Calculated properties

Crystal & Case & Method & Remark & Result \\
\hline
bare W(110) & reaction HfCp2Me2 → Hf(C5H5)2Me* + Me* (HfCp2Me2 = bis(cyclopentadienyl)dimethylhafnium) at a full inhibitor layer of (dimethylamino)trimethylsilane (bound by SiMe3(NMe2) → SiC5H14N* + ½ H2; 2.0 per nm²), 1.48 nm² cell, gas at 10 Pa & transition-state theory on r2SCAN+rVV10 & not checked against measurements; a product has no bond to the surface, and might desorb; the inhibitors move aside, over an unknown barrier; with estimated vibrations & log10 of the reverse rate constant in s⁻¹ at 250 °C -0.9 \\
clean (0001) facet of Ru & reaction Ru(chd)(CO)3 → Ru(chd)(CO)2* + CO* (Ru(chd)(CO)3 = tricarbonyl(1,3-cyclohexadiene)ruthenium) at a full inhibitor layer of ethanol (bound by EtOH → C2H5O* + ½ H2; 5.7 per nm²), 1.57 nm² cell, gas at 10 Pa & transition-state theory on rev-vdW-DF2//r2SCAN+rVV10 & not checked against measurements; a spectator ligand has slipped on or left its metal; from a constrained structure, not a true saddle; the inhibitors move aside, over an unknown barrier; the top may be a constrained point on the way into the layer; with estimated vibrations & log10 of the reverse rate constant in s⁻¹ at 250 °C -6.7 \\
amorphous HfO2 with 6.7 OH per nm² & reaction O-H* + MoCl5 → O-MoCl4* + HCl at a full inhibitor layer of aniline (bound by aniline + OH* → C6H6N* + H2O; 4.2 per nm²), less one molecule per cell,, 1.19 nm² cell, gas at 10 Pa & transition-state theory on HSE06-D3(BJ)//r2SCAN+rVV10 & not checked against measurements; one patch of a glass that a learned potential made; other bonds change too; with estimated vibrations & log10 of the reverse rate constant in s⁻¹ at 400 °C 11.0 \\